Task: estimate the r2SCAN meta-GGA result for yttrium tantalum nitride (YTaN₂) (Pnma).
Answer: elastic constant (C44) 150 GPa, elastic constant (C55) 163 GPa and elastic constant (C66) 147 GPa

Task: estimate the r2SCAN meta-GGA result for TmRhAl intermetallic (Pnma).
Answer: electrons per atom (filled shells, Tm 5d) 2.0, band centre from the Fermi level (filled shells, Tm 5d) -2.61 eV, electrons per atom (filled shells, Rh 4d) 8.5, band centre from the Fermi level (filled shells, Rh 4d) -2.74 eV, electrons per atom (filled shells, Al 3p) 2.1 and band centre from the Fermi level (filled shells, Al 3p) -3.02 eV